| Compound | Symmetry | Method | Remark | Energy of mixing ΔE_mix (reference states: YH3O3 and InH3O3, both in space group P63/m) [meV/atom] |
|---|---|---|---|---|
| YInH6O6 | P-6 | B3LYP | doubtful: it includes the strain energy of another functional's geometry | 28.46 |